Computed values

an O vacancy with added N near the interface of amorphous HfO2 on amorphous InGaZn4O7, 1.0 Å into the amorphous HfO2 from interface 1
functional: HSE06
remark: one site in one model; the defect moves or rebonds away from this site; a lower structure may be missing; includes a wider rearrangement of the stack; not checked against measurements
passivation reaction energy referenced to N2 molecules, with the Fermi level at mid-gap of amorphous InGaZn4O7 (negative = exothermic): 1.95 eV
passivation reaction energy at the midgap Fermi level of amorphous InGaZn4O7, NH3 consumed and 3/2 H2 formed (negative if exothermic): 3.06 eV

oxygen vacancy with an added nitrogen atom near the interface of SiO2 deposited on GaN(1-100), at a depth of 0.7 Å in amorphous SiO2 from interface 1
functional: HISS
remark: one site in one model; the defect moves or rebonds away from this site; includes a wider rearrangement of the stack; not checked against measurements
energy change upon passivation, with atoms supplied by or released as N2 molecules and the Fermi energy at the center of the GaN bandgap (negative when exothermic): 0.07 eV
passivation energy ΔE_pass with NH3 as precursor and 3/2 H2 as by-product (negative = exothermic), E_F at midgap of GaN: 1.30 eV

an S vacancy with added N near the interface of amorphous HfO2 on monolayer WS2, 1.5 Å into the monolayer WS2 from interface 1
functional: HISS
remark: one site in one model; not checked against measurements
reaction energy for passivation exchanging atoms with gas-phase N2, Fermi level at mid-gap of monolayer WS2, exothermic negative: -1.58 eV
passivation reaction energy (negative if exothermic) from NH3, releasing 3/2 H2 (Fermi level at mid-gap of monolayer WS2): -0.36 eV